Relaxed structures from a DFT study of the reaction OH* + tBuOH → OtBu* + H2O (surface group's replacement) on hydroxylated anatase TiO2(001), with 4.7 terminal OH per nm²

They can include metastable forms and reference structures, such as a clean host or a free molecule. Learned potentials proposed many of the starting structures, and made any amorphous part.

A slab (C4H22O79Ti36), relaxed in r2SCAN+rVV10 with the first 63 atoms held:
141
Lattice="11.3252 0 0 0 11.3252 0 0 0 27.5" pbc="T T F"
H 8.209 0.358 6
H 1.219 0.565 6.51
H 5.074 3.08 6.616
O 7.602 0.597 6.709
H 11.316 2.146 6.725
O 0.296 0.587 6.818
O 3.492 0.589 6.821
H 3.692 1.567 6.768
H 7.426 2.144 6.76
O 11.254 3.138 6.787
O 4.137 3.077 6.883
O 7.269 3.125 6.881
O 0.017 5.879 7.621
O 3.733 5.895 7.627
O 7.56 5.909 7.598
O 11.28 9.149 7.622
O 3.805 9.166 7.598
O 7.571 9.197 7.658
Ti 11.31 4.165 8.206
Ti 3.755 10.856 8.22
Ti 7.536 10.867 8.233
Ti 3.772 4.221 8.28
Ti 7.527 4.213 8.252
Ti 11.322 10.812 8.269
Ti -0.001 7.499 8.414
Ti 3.772 7.538 8.405
Ti 7.549 7.511 8.417
O 5.666 11.151 8.643
O 1.909 3.917 8.657
O 9.411 4.004 8.693
O 9.453 11.131 8.65
O 5.644 4.198 8.778
O 5.663 7.532 8.775
O 9.434 7.519 8.785
O 1.884 7.566 8.78
O 1.871 10.9 8.752
O 3.765 3.738 10.233
O 7.541 3.722 10.218
O 11.323 3.737 10.187
O 7.551 11.246 10.197
O 11.315 11.25 10.237
O 3.781 11.277 10.204
O 3.774 7.502 10.328
O 7.546 7.479 10.333
O 11.324 7.494 10.337
Ti 1.874 3.714 10.639
Ti 9.431 3.734 10.633
Ti 5.655 11.305 10.639
Ti 9.438 11.298 10.65
Ti 5.659 3.75 10.664
Ti 1.887 7.501 10.727
Ti 5.658 7.518 10.728
Ti 9.437 7.509 10.728
Ti 1.89 11.271 10.658
O 1.876 1.839 11.058
O 5.665 1.846 11.059
O 9.434 1.844 11.06
O 1.883 5.615 11.093
O 5.657 5.631 11.125
O 9.435 5.617 11.103
O 1.894 9.389 11.119
O 5.66 9.404 11.093
O 9.427 9.398 11.096
O 5.647 11.283 12.597
O 9.435 11.299 12.636
O 1.874 3.725 12.673
O 5.667 3.729 12.693
O 9.428 3.73 12.681
O 1.881 7.508 12.681
O 5.661 7.517 12.698
O 9.428 7.513 12.687
O 1.89 11.294 12.652
Ti 1.881 9.411 13.041
Ti 5.655 9.409 13.031
Ti 9.433 9.419 13.029
Ti 1.883 1.85 13.111
Ti 5.651 1.824 13.072
Ti 9.437 1.865 13.102
Ti 1.873 5.6 13.098
Ti 5.664 5.587 13.122
Ti 9.435 5.602 13.122
O 3.769 9.429 13.435
O 7.542 9.435 13.425
O 11.32 9.429 13.427
O 7.548 1.83 13.504
O 3.775 1.863 13.52
O 3.776 5.637 13.541
O 11.317 5.621 13.527
O 11.318 1.834 13.556
O 7.539 5.637 13.58
O 5.667 1.344 14.944
O 1.88 5.919 15.031
O 1.879 9.386 14.992
O 5.659 9.424 14.983
O 9.43 9.395 14.973
O 1.909 1.625 15.059
O 9.4 1.67 15.08
O 5.638 5.742 15.134
O 9.45 5.853 15.08
Ti 7.545 9.398 15.344
Ti 3.769 9.406 15.354
Ti 11.316 9.427 15.351
Ti 0.001 1.436 15.534
Ti 3.794 1.379 15.49
Ti 7.536 1.37 15.456
Ti 0.01 6.106 15.512
Ti 3.776 6.061 15.497
Ti 7.553 6.048 15.554
O 3.792 7.737 16.11
O 7.532 7.745 16.121
O 11.295 7.779 16.141
O 7.589 11.032 16.142
O 11.306 11.057 16.14
O 3.74 11.023 16.165
O 4.131 2.487 16.842
O 7.108 2.544 16.809
O 0.035 2.496 16.934
H 3.881 3.454 16.944
H 6.149 2.538 17.013
H 0.11 3.496 16.958
H 7.492 4.059 17.011
O 3.468 4.952 16.953
O 7.636 5.049 17.044
O 0.146 5.052 16.976
H 2.551 4.964 17.269
H 10.796 5.219 17.748
H 8.889 5.332 18.278
H 9.6 2.773 18.79
O 9.739 5.437 18.758
H 8.037 3.393 19.358
C 9.088 3.26 19.623
H 0.406 3.852 19.553
C 9.74 4.595 19.949
C 11.202 4.419 20.322
H 0.359 5.391 20.442
H 9.133 2.597 20.489
H 7.943 5.517 20.715
C 8.972 5.338 21.032
H 9.442 6.3 21.24
H 11.286 3.873 21.262
H 8.948 4.753 21.954

A slab (C4H22O79Ti36), relaxed in r2SCAN+rVV10 with the first 63 atoms held:
141
Lattice="11.3252 0 0 0 11.3252 0 0 0 27.5" pbc="T T F"
H 8.209 0.358 6
H 1.219 0.565 6.51
H 5.074 3.08 6.616
O 7.602 0.597 6.709
H 11.316 2.146 6.725
O 0.296 0.587 6.818
O 3.492 0.589 6.821
H 3.692 1.567 6.768
H 7.426 2.144 6.76
O 11.254 3.138 6.787
O 4.137 3.077 6.883
O 7.269 3.125 6.881
O 0.017 5.879 7.621
O 3.733 5.895 7.627
O 7.56 5.909 7.598
O 11.28 9.149 7.622
O 3.805 9.166 7.598
O 7.571 9.197 7.658
Ti 11.31 4.165 8.206
Ti 3.755 10.856 8.22
Ti 7.536 10.867 8.233
Ti 3.772 4.221 8.28
Ti 7.527 4.213 8.252
Ti 11.322 10.812 8.269
Ti -0.001 7.499 8.414
Ti 3.772 7.538 8.405
Ti 7.549 7.511 8.417
O 5.666 11.151 8.643
O 1.909 3.917 8.657
O 9.411 4.004 8.693
O 9.453 11.131 8.65
O 5.644 4.198 8.778
O 5.663 7.532 8.775
O 9.434 7.519 8.785
O 1.884 7.566 8.78
O 1.871 10.9 8.752
O 3.765 3.738 10.233
O 7.541 3.722 10.218
O 11.323 3.737 10.187
O 7.551 11.246 10.197
O 11.315 11.25 10.237
O 3.781 11.277 10.204
O 3.774 7.502 10.328
O 7.546 7.479 10.333
O 11.324 7.494 10.337
Ti 1.874 3.714 10.639
Ti 9.431 3.734 10.633
Ti 5.655 11.305 10.639
Ti 9.438 11.298 10.65
Ti 5.659 3.75 10.664
Ti 1.887 7.501 10.727
Ti 5.658 7.518 10.728
Ti 9.437 7.509 10.728
Ti 1.89 11.271 10.658
O 1.876 1.839 11.058
O 5.665 1.846 11.059
O 9.434 1.844 11.06
O 1.883 5.615 11.093
O 5.657 5.631 11.125
O 9.435 5.617 11.103
O 1.894 9.389 11.119
O 5.66 9.404 11.093
O 9.427 9.398 11.096
O 1.881 11.289 12.649
O 5.653 11.293 12.617
O 9.439 11.292 12.629
O 1.886 3.729 12.673
O 5.665 3.731 12.69
O 9.418 3.731 12.684
O 1.886 7.506 12.68
O 5.653 7.519 12.697
O 9.435 7.51 12.685
Ti 1.882 9.412 13.039
Ti 5.653 9.415 13.028
Ti 9.437 9.414 13.026
Ti 5.648 1.836 13.1
Ti 1.881 1.851 13.104
Ti 9.435 1.852 13.104
Ti 1.882 5.602 13.105
Ti 5.656 5.588 13.109
Ti 9.44 5.594 13.115
O 3.769 9.437 13.43
O 7.546 9.435 13.418
O 11.321 9.411 13.43
O 3.768 1.85 13.534
O 7.547 1.836 13.529
O 11.32 1.851 13.525
O 3.785 5.639 13.545
O 11.319 5.618 13.545
O 7.533 5.657 13.553
O 5.66 1.503 15.01
O 1.875 1.592 15.047
O 9.434 1.56 15.043
O 1.895 5.923 15.033
O 1.882 9.369 14.992
O 5.661 9.408 14.976
O 9.431 9.384 14.976
O 5.655 5.715 15.147
O 9.427 5.836 15.076
Ti 3.77 9.405 15.349
Ti 7.546 9.394 15.33
Ti 11.319 9.384 15.352
Ti 0.005 1.385 15.508
Ti 3.775 1.389 15.523
Ti 7.534 1.368 15.49
Ti 7.54 6.047 15.509
Ti 0.003 6.066 15.524
Ti 3.775 6.06 15.511
O 3.807 7.735 16.113
O 7.534 7.726 16.097
O 7.564 11.011 16.147
O 11.312 11.026 16.141
O 11.301 7.757 16.158
O 3.753 11.012 16.161
O 3.844 2.442 16.916
O 7.478 2.419 16.933
O 11.291 2.467 16.942
O 0.108 5.017 16.946
H 3.79 3.433 17.014
H 7.419 3.418 16.967
H 0.098 4.011 16.963
O 3.499 4.988 16.991
O 7.674 4.967 17.01
H 2.6 5.029 17.35
H 8.5 5.028 17.51
H 10.601 2.355 17.698
H 8.68 2.267 18.171
H 8.576 11.175 18.571
H 10.348 11.168 18.558
O 9.491 2.376 18.716
C 9.468 11.322 19.185
C 9.479 1.394 19.791
H 0.302 1.51 19.945
H 7.333 1.516 20.021
H 9.468 10.566 19.973
C 8.233 1.644 20.627
C 10.75 1.649 20.579
H 8.24 2.659 21.026
H 10.759 2.668 20.968
H 10.819 0.955 21.418
H 8.184 0.941 21.461

A slab (C4H22O79Ti36), relaxed in r2SCAN+rVV10 with the first 63 atoms held:
141
Lattice="11.3252 0 0 0 11.3252 0 0 0 27.5" pbc="T T F"
H 8.209 0.358 6
H 1.219 0.565 6.51
H 5.074 3.08 6.616
O 7.602 0.597 6.709
H 11.316 2.146 6.725
O 0.296 0.587 6.818
O 3.492 0.589 6.821
H 3.692 1.567 6.768
H 7.426 2.144 6.76
O 11.254 3.138 6.787
O 4.137 3.077 6.883
O 7.269 3.125 6.881
O 0.017 5.879 7.621
O 3.733 5.895 7.627
O 7.56 5.909 7.598
O 11.28 9.149 7.622
O 3.805 9.166 7.598
O 7.571 9.197 7.658
Ti 11.31 4.165 8.206
Ti 3.755 10.856 8.22
Ti 7.536 10.867 8.233
Ti 3.772 4.221 8.28
Ti 7.527 4.213 8.252
Ti 11.322 10.812 8.269
Ti -0.001 7.499 8.414
Ti 3.772 7.538 8.405
Ti 7.549 7.511 8.417
O 5.666 11.151 8.643
O 1.909 3.917 8.657
O 9.411 4.004 8.693
O 9.453 11.131 8.65
O 5.644 4.198 8.778
O 5.663 7.532 8.775
O 9.434 7.519 8.785
O 1.884 7.566 8.78
O 1.871 10.9 8.752
O 3.765 3.738 10.233
O 7.541 3.722 10.218
O 11.323 3.737 10.187
O 7.551 11.246 10.197
O 11.315 11.25 10.237
O 3.781 11.277 10.204
O 3.774 7.502 10.328
O 7.546 7.479 10.333
O 11.324 7.494 10.337
Ti 1.874 3.714 10.639
Ti 9.431 3.734 10.633
Ti 5.655 11.305 10.639
Ti 9.438 11.298 10.65
Ti 5.659 3.75 10.664
Ti 1.887 7.501 10.727
Ti 5.658 7.518 10.728
Ti 9.437 7.509 10.728
Ti 1.89 11.271 10.658
O 1.876 1.839 11.058
O 5.665 1.846 11.059
O 9.434 1.844 11.06
O 1.883 5.615 11.093
O 5.657 5.631 11.125
O 9.435 5.617 11.103
O 1.894 9.389 11.119
O 5.66 9.404 11.093
O 9.427 9.398 11.096
O 5.65 11.289 12.613
O 9.44 11.296 12.637
O 1.877 3.72 12.675
O 5.668 3.723 12.693
O 9.421 3.725 12.678
O 1.877 7.51 12.672
O 5.662 7.517 12.697
O 9.433 7.509 12.686
O 1.881 11.291 12.653
Ti 1.88 9.41 13.039
Ti 5.66 9.411 13.029
Ti 9.436 9.416 13.029
Ti 5.655 1.834 13.085
Ti 1.874 1.852 13.109
Ti 9.433 1.867 13.094
Ti 1.872 5.606 13.096
Ti 5.671 5.591 13.122
Ti 9.433 5.603 13.125
O 3.769 9.404 13.43
O 7.546 9.407 13.42
O 11.321 9.392 13.431
O 3.768 1.831 13.528
O 7.552 1.804 13.516
O 11.311 1.823 13.544
O 3.776 5.622 13.525
O 11.318 5.595 13.541
O 7.54 5.622 13.574
O 5.665 1.502 15.002
O 1.891 6.018 14.996
O 1.884 9.413 14.992
O 9.433 9.425 14.976
O 5.659 9.466 14.976
O 1.889 1.653 15.074
O 9.413 1.714 15.097
O 5.632 5.782 15.112
O 9.447 5.877 15.066
Ti 3.771 9.415 15.345
Ti 7.546 9.402 15.341
Ti 11.319 9.406 15.354
Ti 3.783 1.398 15.497
Ti 7.549 1.396 15.489
Ti 11.308 1.427 15.531
Ti 0.004 6.092 15.516
Ti 3.772 6.092 15.466
Ti 7.556 6.057 15.559
O 3.811 7.768 16.112
O 7.521 7.776 16.126
O 3.747 11.056 16.148
O 7.575 11.057 16.129
O 11.319 11.072 16.123
O 11.308 7.79 16.157
O 7.233 2.5 16.932
H 3.837 3.439 16.95
O 3.435 4.942 16.881
O 0.204 5.016 16.905
O 3.973 2.443 16.964
O 0.033 2.479 16.996
H 0.062 4.02 16.972
O 7.613 5.054 16.997
H 7.572 4.063 17.06
H 2.496 4.951 17.14
H 6.309 2.482 17.231
H 0.717 2.211 17.709
H 2.701 1.974 18.181
O 1.856 1.78 18.636
H 1.346 4.302 19.366
H 3.101 4.036 19.465
C 2.14 3.81 19.934
C 1.905 2.306 19.99
H 11.078 2.471 20.035
H 3.991 1.795 20.231
H 0.377 0.902 20.57
C 0.551 1.978 20.593
H 2.866 0.519 20.723
C 3.035 1.596 20.721
H 2.15 4.234 20.939
H 0.507 2.318 21.628
H 3.104 1.943 21.753

A slab (C4H22O79Ti36), relaxed in r2SCAN+rVV10 with the first 63 atoms held:
141
Lattice="11.3252 0 0 0 11.3252 0 0 0 27.5" pbc="T T F"
H 8.209 0.358 6
H 1.219 0.565 6.51
H 5.074 3.08 6.616
O 7.602 0.597 6.709
H 11.316 2.146 6.725
O 0.296 0.587 6.818
O 3.492 0.589 6.821
H 3.692 1.567 6.768
H 7.426 2.144 6.76
O 11.254 3.138 6.788
O 4.137 3.077 6.883
O 7.269 3.125 6.881
O 0.017 5.879 7.621
O 3.733 5.895 7.627
O 7.56 5.909 7.598
O 11.28 9.149 7.622
O 3.805 9.166 7.598
O 7.571 9.197 7.658
Ti 11.31 4.165 8.206
Ti 3.755 10.856 8.22
Ti 7.536 10.867 8.233
Ti 3.772 4.221 8.28
Ti 7.527 4.213 8.252
Ti 11.322 10.812 8.269
Ti -0.001 7.499 8.414
Ti 3.772 7.538 8.405
Ti 7.549 7.511 8.417
O 9.453 11.131 8.65
O 5.666 11.151 8.643
O 1.91 3.917 8.657
O 9.411 4.004 8.693
O 5.644 4.198 8.778
O 5.663 7.532 8.775
O 9.434 7.519 8.785
O 1.884 7.566 8.78
O 1.871 10.9 8.752
O 3.765 3.738 10.233
O 7.541 3.722 10.218
O 11.323 3.737 10.187
O 7.551 11.246 10.197
O 11.315 11.25 10.237
O 3.781 11.277 10.204
O 3.774 7.502 10.328
O 7.546 7.479 10.333
O 11.324 7.494 10.337
Ti 1.874 3.714 10.639
Ti 9.431 3.734 10.633
Ti 5.655 11.305 10.639
Ti 9.438 11.298 10.65
Ti 5.659 3.75 10.664
Ti 1.887 7.501 10.727
Ti 5.658 7.518 10.728
Ti 9.437 7.51 10.728
Ti 1.89 11.271 10.658
O 1.876 1.839 11.058
O 5.665 1.846 11.06
O 9.434 1.844 11.06
O 1.883 5.615 11.093
O 5.657 5.632 11.125
O 9.435 5.617 11.103
O 1.894 9.389 11.119
O 5.66 9.404 11.093
O 9.427 9.398 11.096
O 5.636 11.283 12.609
O 9.462 11.294 12.643
O 1.926 3.723 12.653
O 5.668 3.72 12.695
O 9.369 3.724 12.658
O 1.873 7.509 12.675
O 5.657 7.524 12.699
O 9.45 7.504 12.696
O 1.86 11.296 12.668
Ti 5.656 9.41 13.036
Ti 9.473 9.413 13.046
Ti 5.642 1.827 13.078
Ti 1.889 1.871 13.09
Ti 9.413 1.869 13.078
Ti 1.896 5.611 13.083
Ti 5.673 5.591 13.117
Ti 9.424 5.592 13.115
Ti 1.844 9.414 13.055
O 3.756 9.415 13.444
O 7.556 9.413 13.428
O 3.759 1.806 13.527
O 7.535 1.765 13.48
O 11.312 1.886 13.491
O -0.001 5.532 13.496
O 3.794 5.642 13.513
O 11.323 9.376 13.473
O 7.536 5.657 13.561
O 5.663 1.51 14.997
O 1.908 5.942 14.979
O 1.865 9.371 15.03
O 9.449 9.409 15.006
O 5.661 9.478 14.99
O 9.388 1.834 15.065
O 1.881 1.877 15.098
O 5.64 5.74 15.122
O 9.443 5.702 15.069
Ti 3.763 9.427 15.342
Ti 7.557 9.399 15.329
Ti 0.002 1.585 15.446
Ti 3.776 1.45 15.521
Ti 7.544 1.404 15.454
Ti 0.014 5.933 15.459
Ti 3.783 6.076 15.476
Ti 11.32 9.362 15.467
Ti 7.559 6.028 15.559
O 11.307 11.229 15.807
O 11.261 7.621 15.977
O 3.82 7.761 16.094
O 7.548 7.751 16.097
O 3.692 11.081 16.127
O 7.614 11.069 16.103
O 4.05 2.48 16.946
O 7.257 2.496 16.925
O 0.324 4.96 16.933
O 3.416 4.976 16.917
H 3.861 3.461 17.007
O 7.6 5.065 17.035
O 11.135 2.457 17.104
H 0.15 3.988 17.087
H 7.547 4.074 17.072
H 2.46 4.937 17.117
H 6.329 2.476 17.218
H 10.263 2.434 17.513
O 0.064 9.606 17.601
H 0.16 10.552 17.764
H 1.532 7.397 17.906
H 10.339 7.187 18.203
H 2.392 8.77 18.627
C 1.553 8.082 18.752
C 0.244 8.841 18.86
C 10.372 7.921 19.005
H 9.444 8.495 18.998
H 1.719 7.5 19.66
H 1.119 10.571 19.827
H 10.44 7.386 19.954
C 0.288 9.875 19.972
H 10.678 10.437 20.019
H 0.433 9.379 20.932

A slab (C4H20O78Ti36), relaxed in r2SCAN+rVV10 with the first 63 atoms held:
138
Lattice="11.3252 0 0 0 11.3252 0 0 0 27.5" pbc="T T F"
H 8.209 0.358 6
H 1.219 0.565 6.51
H 5.074 3.08 6.616
O 7.602 0.597 6.709
H 11.316 2.146 6.725
O 0.296 0.587 6.818
O 3.492 0.589 6.821
H 3.692 1.567 6.768
H 7.426 2.144 6.76
O 11.254 3.138 6.788
O 4.137 3.077 6.883
O 7.269 3.125 6.881
O 0.017 5.879 7.621
O 3.733 5.895 7.627
O 7.56 5.909 7.598
O 11.28 9.149 7.622
O 3.805 9.166 7.598
O 7.571 9.197 7.658
Ti 11.31 4.165 8.206
Ti 3.755 10.856 8.22
Ti 7.536 10.867 8.233
Ti 3.772 4.221 8.28
Ti 7.527 4.213 8.252
Ti 11.322 10.812 8.269
Ti -0.001 7.499 8.414
Ti 3.772 7.538 8.405
Ti 7.549 7.511 8.417
O 5.666 11.151 8.643
O 1.909 3.917 8.657
O 9.411 4.004 8.693
O 9.453 11.131 8.65
O 5.644 4.198 8.778
O 5.663 7.532 8.775
O 9.434 7.519 8.785
O 1.884 7.566 8.78
O 1.871 10.9 8.752
O 3.765 3.738 10.233
O 7.541 3.722 10.218
O 11.323 3.737 10.187
O 7.551 11.246 10.197
O 11.315 11.25 10.237
O 3.781 11.277 10.204
O 3.774 7.502 10.328
O 7.546 7.479 10.333
O 11.324 7.494 10.337
Ti 1.874 3.714 10.639
Ti 9.431 3.734 10.633
Ti 5.655 11.305 10.639
Ti 9.438 11.298 10.65
Ti 5.659 3.75 10.664
Ti 1.887 7.501 10.727
Ti 5.658 7.518 10.728
Ti 9.437 7.509 10.728
Ti 1.89 11.271 10.658
O 1.876 1.839 11.058
O 5.665 1.846 11.059
O 9.434 1.844 11.06
O 1.883 5.615 11.093
O 5.657 5.631 11.125
O 9.435 5.617 11.103
O 1.894 9.389 11.119
O 5.66 9.404 11.093
O 9.427 9.398 11.096
O 5.649 11.286 12.603
O 9.453 11.295 12.641
O 1.877 3.723 12.673
O 5.67 3.721 12.695
O 9.426 3.725 12.679
O 1.9 7.511 12.665
O 5.661 7.517 12.7
O 9.421 7.507 12.684
O 1.874 11.294 12.66
Ti 1.89 9.413 13.038
Ti 5.66 9.409 13.03
Ti 9.432 9.414 13.028
Ti 5.655 1.825 13.084
Ti 1.876 1.86 13.117
Ti 9.444 1.865 13.104
Ti 1.889 5.612 13.089
Ti 5.671 5.585 13.124
Ti 9.426 5.599 13.12
O -0.001 9.36 13.422
O 3.773 9.417 13.436
O 7.546 9.418 13.422
O 3.763 1.842 13.536
O 7.554 1.809 13.514
O 3.782 5.612 13.529
O 11.324 5.6 13.529
O 11.315 1.835 13.561
O 7.541 5.617 13.576
O 5.667 1.41 14.974
O 1.898 6.062 14.975
O 1.883 9.397 14.992
O 9.436 9.409 14.973
O 5.663 9.472 14.981
O 1.885 1.701 15.098
O 9.412 1.71 15.102
O 5.634 5.78 15.119
O 9.453 5.868 15.063
Ti 7.547 9.401 15.345
Ti 11.322 9.373 15.334
Ti 3.775 9.424 15.357
Ti 3.785 1.407 15.511
Ti 7.542 1.382 15.476
Ti 0.011 6.072 15.481
Ti 3.771 6.097 15.476
Ti 11.32 1.432 15.561
Ti 7.557 6.053 15.561
O 3.821 7.773 16.124
O 7.528 7.77 16.128
O 7.603 11.046 16.144
O 11.315 11.068 16.078
O 11.302 7.767 16.151
O 3.723 11.051 16.167
O 0.272 4.923 16.808
O 4.087 2.487 16.897
O 7.156 2.511 16.881
O 3.38 4.95 16.871
H 3.856 3.461 16.95
H 0.092 3.954 16.952
H 7.53 4.058 17.04
O 7.625 5.047 17
O 11.29 2.362 17.125
H 6.208 2.515 17.114
H 2.426 4.92 17.071
H 9.939 0.271 18.127
H 1.152 0.225 18.265
H 9.069 1.777 18.481
C 11.221 1.967 18.539
H 2.041 1.716 18.625
C 9.939 1.173 18.74
C 1.138 1.146 18.849
H 10.336 3.868 19.087
H 0.779 3.828 19.22
C 11.191 3.247 19.361
H 9.852 0.875 19.786
H 1.15 0.881 19.908
H 11.109 2.992 20.418

A slab (C4H20O78Ti36), relaxed in r2SCAN+rVV10 with the first 63 atoms held:
138
Lattice="11.3252 0 0 0 11.3252 0 0 0 27.5" pbc="T T F"
H 8.209 0.358 6
H 1.219 0.565 6.51
H 5.074 3.08 6.616
O 7.602 0.597 6.709
H 11.316 2.146 6.725
O 0.296 0.587 6.818
O 3.492 0.589 6.821
H 3.692 1.567 6.768
H 7.426 2.144 6.76
O 11.254 3.138 6.788
O 4.137 3.077 6.883
O 7.269 3.125 6.881
O 0.017 5.879 7.621
O 3.733 5.895 7.627
O 7.56 5.909 7.598
O 11.28 9.149 7.622
O 3.805 9.166 7.598
O 7.571 9.197 7.658
Ti 11.31 4.165 8.206
Ti 3.755 10.856 8.22
Ti 7.536 10.867 8.233
Ti 3.772 4.221 8.28
Ti 7.527 4.213 8.252
Ti 11.322 10.812 8.269
Ti -0.001 7.499 8.414
Ti 3.772 7.538 8.405
Ti 7.549 7.511 8.417
O 5.666 11.151 8.643
O 1.909 3.917 8.657
O 9.411 4.004 8.693
O 9.453 11.131 8.65
O 5.644 4.198 8.778
O 5.663 7.532 8.775
O 9.434 7.519 8.785
O 1.884 7.566 8.78
O 1.871 10.9 8.752
O 3.765 3.738 10.233
O 7.541 3.722 10.218
O 11.323 3.737 10.187
O 7.551 11.246 10.197
O 11.315 11.25 10.237
O 3.781 11.277 10.204
O 3.774 7.502 10.328
O 7.546 7.479 10.333
O 11.324 7.494 10.337
Ti 1.874 3.714 10.639
Ti 9.431 3.734 10.633
Ti 5.655 11.305 10.639
Ti 9.438 11.298 10.65
Ti 5.659 3.75 10.664
Ti 1.887 7.501 10.727
Ti 5.658 7.518 10.728
Ti 9.437 7.509 10.728
Ti 1.89 11.271 10.658
O 1.876 1.839 11.058
O 5.665 1.846 11.059
O 9.434 1.844 11.06
O 1.883 5.615 11.093
O 5.657 5.631 11.125
O 9.435 5.617 11.103
O 1.894 9.389 11.119
O 5.66 9.404 11.093
O 9.427 9.398 11.096
O 5.643 11.3 12.625
O 9.443 11.281 12.602
O 1.886 3.729 12.673
O 5.651 3.73 12.69
O 9.43 3.723 12.683
O 1.875 7.511 12.67
O 5.675 7.52 12.699
O 9.42 7.506 12.698
O 1.892 11.294 12.658
Ti 1.883 9.416 13.039
Ti 5.656 9.419 13.03
Ti 9.437 9.403 13.028
Ti 5.652 1.848 13.105
Ti 9.438 1.832 13.069
Ti 1.893 1.865 13.103
Ti 1.876 5.616 13.101
Ti 5.664 5.597 13.124
Ti 9.425 5.579 13.131
O 3.771 9.417 13.429
O 11.32 9.411 13.433
O 7.548 9.465 13.422
O 0.004 1.833 13.505
O 7.548 1.846 13.51
O 3.776 5.637 13.534
O 3.766 1.84 13.556
O 7.538 5.617 13.58
O 11.31 5.609 13.555
O 9.447 1.376 14.949
O 5.68 1.598 15.044
O 1.889 6.03 14.998
O 1.885 9.361 14.99
O 5.661 9.426 14.976
O 9.432 9.431 14.982
O 1.856 1.695 15.089
O 5.634 5.777 15.127
O 9.433 5.767 15.119
Ti 3.771 9.42 15.349
Ti 7.547 9.439 15.335
Ti 11.321 9.392 15.356
Ti 3.779 1.432 15.543
Ti 7.564 1.401 15.465
Ti 11.316 1.378 15.459
Ti 0.006 6.069 15.529
Ti 3.765 6.1 15.492
Ti 7.546 6.05 15.573
O 7.549 7.746 16.077
O 3.82 7.77 16.136
O 0.045 11.039 16.134
O 3.75 11.05 16.136
O 11.27 7.761 16.156
O 7.528 11.043 16.161
O 10.909 2.549 16.825
O 7.848 2.573 16.77
H 7.65 3.535 16.933
O 0.294 5.016 16.94
O 3.404 4.996 16.928
O 3.848 2.461 16.962
H 9.951 2.585 17.013
H 3.756 3.452 17.024
H 0.072 4.041 16.969
O 7.501 5.118 17.134
H 2.459 4.997 17.174
H 6.277 7.29 18.155
H 8.81 7.141 18.309
H 5.296 5.839 18.452
C 7.427 5.496 18.552
H 9.583 5.593 18.692
C 6.2 6.375 18.744
C 8.716 6.225 18.895
H 6.403 3.651 19.037
H 8.165 3.568 19.221
C 7.29 4.207 19.348
H 6.111 6.651 19.796
H 8.721 6.492 19.953
H 7.193 4.447 20.408
